DFT results

Experiment gives TiS (P63/mmc) a density of 4.46 g/cm³.
Task: estimate the DFT-PBEsol result for NiAs-type titanium monosulfide.
Answer: theoretical density 4.65 g/cm³, energy above the convex hull of competing phases 50 meV atom⁻¹ and N(EF) 0.64 per eV per atom

Task: estimate the DFT (r2SCAN) result for ZrGeSb in #129.
Answer: theoretical density 7.46 g/cm³, energy above the convex hull of competing phases 2 meV atom⁻¹, atomisation energy per atom 4.69 eV per atom and N(EF) 0.32 per eV per atom

Task: estimate the DFT (r2SCAN) result for Ir8YSr3 in #115.
Answer: theoretical density 13.93 g/cm³, energy above the convex hull of competing phases 28 meV atom⁻¹, atomisation energy per atom 6.02 eV per atom and N(EF) 0.69 per eV per atom

Task: estimate the DFT (r2SCAN) result for YP5O14 in Pnma.
Answer: theoretical density 3.11 g/cm³, energy above the convex hull of competing phases -20 meV atom⁻¹ and atomisation energy per atom 5.58 eV per atom

Q: What does DFT (r2SCAN) give for PrTl3 in Pm-3m?
A: The theoretical density is 11.20 g/cm³, the energy above the convex hull of competing phases is -63 meV atom⁻¹ and the N(EF) is 0.47 per eV per atom.

Task: estimate the r2SCAN+U result for FeBi3O7 in #4.
Answer: theoretical density 8.61 g/cm³ and energy above the convex hull of competing phases 63 meV atom⁻¹

Q: What does DFT (r2SCAN) give for RuRa3O7 in #127?
A: The theoretical density is 8.07 g/cm³, the energy above the convex hull of competing phases is 122 meV atom⁻¹, the atomisation energy per atom is 4.71 eV per atom and the N(EF) is 0.30 per eV per atom.

Task: estimate the r2SCAN+rVV10 result for BeAg2GeTe4 in #82.
Answer: theoretical density 5.94 g/cm³, energy above the convex hull of competing phases 1 meV atom⁻¹ and atomisation energy per atom 3.20 eV per atom